DFT results

[DFT-PBEsol] NiPtCoMn (Pmmm, orthorhombic) (remark: doubtful): mean density of states in a window of roughly ±0.2 eV centred on E_F = 1.129 states/eV per atom, mean Fermi speed = 2.536 10⁵ m/s, spin polarisation near the Fermi level = 32.71 %
[PBE+D3(BJ)] PtZrS₄ (P2/m, monoclinic), -1% uniaxial strain along [010]: conduction-band effective mass = 0.42 m_0
[PBEsol+U] trirutile-type Ta₂NiO₆, spins ferromagnetic: net magnetization = 0.2 μ_B/atom
[DFT-r2SCAN] Y3NbO7 (Cmmm) (remark: doubtful): conduction-band effective mass = 0.90 m_0
[rigid-ion Morse (force field)] ilmenite-type SnZnO₃ (R3̄, rhombohedral): volume = 11 Å3/atom
[PBE+D3] ordered InP₀.₂₅As₀.₇₅ (R3m, rhombohedral), at 4 GPa: volume = 27 Å3/atom
[DFT-PBEsol] GaAsS2Se2 (P2/m): mean density of states in a window of roughly ±0.2 eV centred on E_F = 0.525 states/eV per atom
[DFT-PBE] AlFeBi₂O₆ (R3, rhombohedral) (remark: doubtful): hole effective mass m_h* harmonically averaged over directions = 4.956 m_0
[DFT (LDA)] Ga₂In₂SSe₃ (P3m1, trigonal): hole effective mass m_h* harmonically averaged over directions = 0.315 m_0
[MACE-MPA-0 (machine-learned potential)] CoPt₅Si₂Ge (Pm, monoclinic), +2% biaxial strain in the (001) plane: strain energy = 7.435 meV per atom, average of the two in-plane principal stresses (tension taken as positive) = 3.942 GPa
[DFT-PBE] Ni₇FeMn₆ (P4/mmm, tetragonal), -3% biaxial strain in the (001) plane: mean density of states in a window of roughly ±0.4 eV centred on E_F = 0.812 states/eV per atom, spin polarisation near the Fermi level = -49.52 %, largest local magnetic moment (spin contribution) = 3.530 Bohr magnetons, average of the two in-plane principal stresses (tension taken as positive) = 0.160 GPa
[PET-OMat-S+D3(BJ) (machine-learned potential)] InGaN2 (P3m1): volume = 14 Å3/atom